Simulation summary

Compound, Symmetry, Case, Functional, Remark, Result
α-quartz silica, P3_221, "chromium-for-silicon substitution, charge -2, spin 2, about C2 symmetry, nucleus: O with 1 Si at 1.56 Å and 1 Cr at 1.98 Å, 1.98 Å from the atom with the most spin, mean of 2 alike", HSE06, -, isotropic ¹⁷O hyperfine constant A_iso 2.31 MHz; ¹⁷O dipolar hyperfine coupling T (A∥ = a_iso + 2T) 0.86 MHz; oxygen-17 quadrupole coupling constant (QCC) -3.07 MHz; quadrupole asymmetry parameter 0.59; ∫(ρ↑ − ρ↓) dV over the atom's Voronoi cell 0.065 electrons; PAW-sphere s spin population of the atom -0.001 electrons
AlMe2(OiPr) adsorbed on bare rutile SnO2(110), -, "coverage 0.78 per nm², intact", r²SCAN+rVV10, "the gap nearly closes, so it's sensitive to the cell and method; at best metastable, as a reacted form is lower in r2SCAN+rVV10", shortest O_ads–Sn_surf bond distance 2.10 Å; shortest Al_ads–O_surf bond distance 1.84 Å; largest change in Al–O bond distance upon adsorption 0.201 Å; largest change in C–O bond distance upon adsorption 0.057 Å; largest change in Al–C bond distance upon adsorption 0.019 Å
Mo adatom on Si-terminated A15 Mo3Si(111), -, "without reconstruction, thermodynamically most stable termination", RPBE, the same calculation in r2SCAN missed its lab check on pure metals' adatoms; its lowest form is Mo on Si's site plus Si adatom; a lower path may exist; this ideal face wouldn't be stable in equilibrium, "barrier height for migration 1.64 eV; ΔEf + ΔEm for diffusive transport, stoichiometric crystal at 300 °C 2.18 eV; migration barrier counted from the lowest metastable state on its path 1.53 eV"
"one Pd atom on free-standing monolayer h-BN with a single B vacancy, at 2% biaxial tension", -, -, RPBE on r²SCAN+rVV10 geometries, not checked against measurements; leaving the opening costs more, penetration barrier through the sheet from the landing site 1.44 eV
*OCHC(O)O → *CHC(O)O + *O over Cu(111), -, -, rev-vdW-DF2, not checked against measurements, ΔE of reaction with adsorbates at infinite separation 0.97 eV
wurtzite GaN co-doped with Li (12.5% of cation sites) and Ti (25% of cation sites), -, "no applied stress, one SQS realization with cell contents Ga30Ti12Li6N48", r²SCAN+rVV10, -, cell volume normalised by the number of cation sites 23.01 Å^3; c/a 1.576; average internal structural parameter u 0.3864
In0.5Ga0.5P(001)-2×2:H, -, "reaction In(CH3)3(g) + H* → In(CH3)2* + CH4(g) (exchange with a surface group; the molecule's C atom bonds to the surface group's H atom, and the rest of the molecule stays on the surface) at a surface P atom, each dimer carrying one hydrogen atom, supercell area 1.28 nm²", RPBE//r²SCAN+rVV10, not checked against measurements; one random arrangement of the alloy, "precursor-state adsorption energy before reaction (negative = bound) 0.06 eV; reaction energy from separated reactants to separated products -0.84 eV; reaction energy to the adsorbed product state, referenced to the separated reactants, before desorption -0.67 eV; energy of desorption of the gaseous product -0.17 eV"
wurtzite ZnO with Li on 8.33% of the cation sites and B on 8.33% of the cation sites, -, "stress-free, one quasi-random Zn40Li4B4O48 cell, single domain", PBEsol, the same calculation in r2SCAN+rVV10 missed its lab check, "d33 12.2 pm/V; d31 -5.6 pm/V; d15 -11.8 pm/V; substrate-clamped piezoelectric response d33,f along c 7.18 pm/V"
amorphous In-Ga-Zn oxide (In:Ga:Zn = 1:3:2), -, "Zn atom (bonded to 5 O and 1 H; to 6 O without the defect; 1.87 Å from the defect) at an O vacancy holding one H (charge -1; as H on metal; the missing O was bonded to 1 Ga and 3 Zn; nearest metals Ga at 1.6 Å, Zn at 1.6 Å, Ga at 2.0 Å, Ga at 3.2 Å and Ga at 3.3 Å)", r²SCAN, "not checked against measurements; a learned potential made the glass; it may ionize in a larger cell; metals trap two of the electrons, and in HSE06 such forms are almost never as stable as charge +1; without the cell's charged background, about 0.2 eV higher per unit of positive charge; with the core hole its sign may differ", "Zn 1s binding energy shift in the initial-state approximation, relative to the Zn mean in the pristine film 0.10 eV; change in the atom's initial-state Zn 1s binding energy on introducing the defect 0.56 eV"
Si2N2O (amorphous), -, "reaction Si-O + HF → Si-F + H-O of one molecule with one Si-O bond, for one representative 1.64 Å Si–O bond, attacked Si coordinated by 1 O and 3 N, leaving O by 2 Si, Si–O–Si angle 114°", r²SCAN+rVV10, this method missed its lab check on reaction energies; a learned potential made the glass; the attacked bond doesn't fully break, reaction Gibbs energy at 25 °C and 1 bar partial pressure of each gas 1.69 eV; reaction Gibbs energy at 400 °C and 1 bar partial pressure of each gas 2.29 eV; reaction Gibbs energy at 900 °C and 1 bar partial pressure of each gas 3.06 eV
gas-phase reaction GaH2(OiPr) → GaH(OiPr) + H, -, -, a collision-limit estimate on CCSD(T)//PBE0-D3(BJ), not checked against measurements, "log10 k∞ (s⁻¹), upper bound, 200 °C -20.8; log10 k∞ (s⁻¹), upper bound, 300 °C -14.3; log10 k∞ (s⁻¹), upper bound, 400 °C -9.7"
O3 adsorbed on the clean C54 TiSi2(001) surface, -, "coverage 0.64 per nm², reacted: split into 3 × O (on Si and Ti), 2 O-O bonds opened", optB88-vdW, "may include a relaxation of the slab itself; the thin slab distorts; the surface is metastable, as it has a lower form", shortest O_ads–Ti_surf bond distance 1.87 Å
gaseous W(NH2)3, -, name: triamidotungsten, ωB97M-V//ωB97X-D3(BJ), -, W 5d contribution to the hole orbital after ionisation without geometry relaxation 92 %; H 1s contribution to the hole orbital after ionisation without geometry relaxation 6 %; root-mean-square radius of the orbital emptied on vertical ionisation 1.3 Å
Si replacing Al at the Σ7 (321) symmetric tilt boundary about [-111] in CsCl-type NiAl, -, "X_Al substitutional at the GB, distance to GB plane 2.1 Å, one X atom per 0.92 nm²", r²SCAN, not checked against measurements, "solute segregation energy, referenced to a substitutional site in bulk NiAl (negative values favour segregation) -0.16 eV"
cubic Rh (rhodium), Fm-3m, "interstitial Rh at the 1/2⟨110⟩ edge dislocation, 1/2⟨110⟩(111) slip system, dislocation line along ⟨112⟩, one defect every 9.3 Å along the dislocation", r²SCAN on PBEsol geometries, this method missed its lab check in other metals; may not be converged with the cell's size, binding energy to the dislocation (positive = attractive) 4.15 eV
a-In-Ga-Zn-O (In:Ga:Zn = 1:2:1) containing an O_i defect, -, "at a site where it rests at charge 0 as a peroxide ion, with O bonded to In at 2.14 Å, In at 2.20 Å, and O bonded to Zn at 2.01 Å, Zn at 2.21 Å, In at 2.25 Å", HISS, "a learned potential made the glass; not checked against measurements, and a related check on crystals missed; one site in one model", charge-state transition level (−2/0) under the CBM 1.18 eV; charge-state transition level (−2/0) referenced to the VBM 2.56 eV
H interstitial in low-density amorphous InGaZnO4 (4.75 g/cm³), -, "In-bound H in charge state -1, bond length 1.79 Å, min. H···O separation 2.59 Å", r²SCAN, a learned potential made the glass; this method's wavenumbers just missed their lab check, frequency of the highest harmonic H mode 1496 cm-1; Bader atomic charge of H -0.42 e
Zr2Al2O7 (amorphous), -, "reaction Zr-O + H2O → Zr-OH + H-O of one molecule with one Zr-O bond, representative scissile bond of 2.06 Å, attacked Zr center 8-fold coordinated by O, departing O 3-fold by Zr, angled 111° and 121° from that bond", rev-vdW-DF2 on r²SCAN+rVV10 geometries, not checked against measurements; a learned potential made the glass; other bonds change too; the search is unsure in glasses with a metal, pre-reaction complex (PRC) formation energy from the free gas molecule and the empty glass host 0.82 eV
antipolar orthorhombic (Pbca) Hf0.5Zr0.5O2 with Sn on 6.25% of the cation sites, -, "stress-free, one quasi-random Hf15Zr15Sn2O64 cell", HSE06 on r²SCAN+rVV10 geometries, not checked against measurements, "highest occupied level relative to that of the polar Pca2_1 phase, aligned at the anions -0.12 eV; CBM relative to the polar Pca21 phase's CBM, anion-aligned -0.07 eV"
"slab model of the monoclinic ZrO2 (110) surface (P21/c, free-standing, 16 cation layers)", -, zero adsorbate coverage, r²SCAN+rVV10, not checked against measurements, E_surf (mean of both faces) 1.72 J m⁻²; relative energy with the bulk monoclinic (P21/c) phase set to zero 257.9 meV per cation; size of the vacuum-level shift from one face to the other 0.00 eV
diamond-cubic germanium, -, "cadmium at a substitutional site, q = -2, no scattering by free electrons or holes", PBEsol (partly with r²SCAN force constants) + T-matrix and Boltzmann transport, the same calculation in r2SCAN missed its lab check on dopants that give free carriers; the host's gap nearly or wholly closes in this functional; sensitive to a small gap between the defect's levels, defect concentration nd that lowers κL by 10% at 300 K 7.9e+18 per cm³; defect concentration nd that lowers κL by 50% at 300 K 2e+20 per cm³
clean Si(001)-2×1, -, "band of the symmetric C-H stretch of CH3 bonded to Si (one mode per cell) at the reacting site after the step SiH3CH3(g) → SiH2CH3* + H* (at neighbouring atoms of two dimers in one row (bare Ge and bare Ge)), 2.4 nm² cell", r²SCAN+rVV10, the product may have lower forms, harmonic frequency 3007 cm-1; anharmonic frequency (Morse estimate) 2877 cm-1; harmonic wavenumber after deuteration (H → D) 2158 cm-1
gaseous Ta(nPr)Cl4, -, -, PBE0-D3(BJ), -, molecular dipole moment 1.82 D; HOMO eigenvalue -8.36 eV; calculated E_gap (HOMO-LUMO) 5.20 eV; zero-point vibrational energy (ZPVE) 259.0 kJ mol⁻¹; S°_298 473 J/(mol K); harmonic frequency of the strongest IR band 364 cm-1
gas-phase abstraction Ir(MeCp)(chd) + H → Ir(cyclo[C(CH2)CHCHCHCH])(chd) + H2, -, "chd: 1,3-cyclohexadiene", ωB97X-D3(BJ), -, charge on Ir in the first product from Hirshfeld population analysis 0.16 e; length of the hydrogen–hydrogen bond formed in the second reaction product 0.76 Å; Mayer bond order (MBO) of the H–H bond formed in the second product 1.00